Simulation summary

According to DFT-r2SCAN, Sc3NiRu2In3 [P-62m, No. 189] has an electric field gradient V_zz at In of 7.31 ×10²¹ V/m², an asymmetry parameter of the electric field gradient at In of 0.16, an In quadrupolar coupling constant C_Q (absolute value) of 136 MHz and a highest nuclear quadrupole resonance frequency of indium of 22.7 MHz. According to DFT-r2SCAN, V2ReRu [P4/mmm] has an electric field gradient V_zz at V of 0.07 ×10²¹ V/m², an asymmetry parameter of the electric field gradient at V of 0.00, a V quadrupolar coupling constant C_Q (absolute value) of 0.084 MHz, a highest nuclear quadrupole resonance frequency of vanadium of 0.018 MHz, an electric field gradient V_zz at Re of 5.57 ×10²¹ V/m² and an asymmetry parameter of the electric field gradient at Re of 0.00. At the DFT-r2SCAN level, TiV6W5 [Immm, No. 71] shows an electric field gradient V_zz at Ti of 0.58 ×10²¹ V/m², an asymmetry parameter of the electric field gradient at Ti of 0.42, a Ti quadrupolar coupling constant C_Q (absolute value) of 3.48 MHz and a highest nuclear quadrupole resonance frequency of titanium of 0.731 MHz. At the r2SCAN+rVV10 level, C14H16N2O2S4 [P2_1/c, No. 14] shows an electric field gradient V_zz at O of -17.2 ×10²¹ V/m², an asymmetry parameter of the electric field gradient at O of 0.18, an O quadrupolar coupling constant C_Q (absolute value) of 10.7 MHz, a highest nuclear quadrupole resonance frequency of oxygen of 3.18 MHz, an electric field gradient V_zz at N of -5.09 ×10²¹ V/m² and an asymmetry parameter of the electric field gradient at N of 0.35. At the r2SCAN+rVV10 level, TlAgTeCl6 [P312, No. 149] shows an electric field gradient V_zz at Cl of 15.9 ×10²¹ V/m², an asymmetry parameter of the electric field gradient at Cl of 0.39, a Cl quadrupolar coupling constant C_Q (absolute value) of 31.4 MHz and a highest nuclear quadrupole resonance frequency of chlorine of 16.1 MHz. At the DFT-r2SCAN level, CaRhGa2 [Pnma] shows an electric field gradient V_zz at Ca of 2.76 ×10²¹ V/m², an asymmetry parameter of the electric field gradient at Ca of 0.87, a Ca quadrupolar coupling constant C_Q (absolute value) of 2.72 MHz, a highest nuclear quadrupole resonance frequency of calcium of 0.535 MHz, an electric field gradient V_zz at Rh of 3.96 ×10²¹ V/m² and an asymmetry parameter of the electric field gradient at Rh of 0.86. At the DFT-r2SCAN level, HfSiP [P4/nmm, No. 129] shows an electric field gradient V_zz at Hf of 6.16 ×10²¹ V/m², an asymmetry parameter of the electric field gradient at Hf of 0.00, a Hf quadrupolar coupling constant C_Q (absolute value) of 502 MHz, a highest nuclear quadrupole resonance frequency of hafnium of 108 MHz, an electric field gradient V_zz at Si of -4.69 ×10²¹ V/m² and an asymmetry parameter of the electric field gradient at Si of 0.00. According to DFT-r2SCAN, LaPt2Ge2 [P2_1/m, No. 11] has an electric field gradient V_zz at La of 2.68 ×10²¹ V/m², an asymmetry parameter of the electric field gradient at La of 0.33, a La quadrupolar coupling constant C_Q (absolute value) of 13.3 MHz and a highest nuclear quadrupole resonance frequency of lanthanum of 2.83 MHz. At the r2SCAN+rVV10 level, Rb8H3Cl4F [R-3m, No. 166] shows an electric field gradient V_zz at H of -0.022 ×10²¹ V/m², an asymmetry parameter of the electric field gradient at H of 0.27, a H quadrupolar coupling constant C_Q (absolute value) of 0.0015 MHz, a highest nuclear quadrupole resonance frequency of hydrogen of 0.0013 MHz, an electric field gradient V_zz at F of -0.24 ×10²¹ V/m² and an asymmetry parameter of the electric field gradient at F of 0.00. According to DFT-r2SCAN, La8Sn5S [I-4, No. 82] has an electric field gradient V_zz at S of 2.93 ×10²¹ V/m², an asymmetry parameter of the electric field gradient at S of 0.00, a S quadrupolar coupling constant C_Q (absolute value) of 4.92 MHz and a highest nuclear quadrupole resonance frequency of sulfur of 2.46 MHz. According to r2SCAN+rVV10, C15H15NO4 [P-1, No. 2] has an electric field gradient V_zz at N of -10.5 ×10²¹ V/m², an asymmetry parameter of the electric field gradient at N of 0.41, a N quadrupolar coupling constant C_Q (absolute value) of 5.19 MHz and a highest nuclear quadrupole resonance frequency of nitrogen of 4.43 MHz. According to DFT-r2SCAN, Au2SiSb [R-3m] has an electric field gradient V_zz at Si of 1.96 ×10²¹ V/m², an asymmetry parameter of the electric field gradient at Si of 0.00, an electric field gradient V_zz at Sb of -3.55 ×10²¹ V/m², an asymmetry parameter of the electric field gradient at Sb of 0.00, a Sb quadrupolar coupling constant C_Q (absolute value) of 46.7 MHz and a highest nuclear quadrupole resonance frequency of antimony of 14.0 MHz.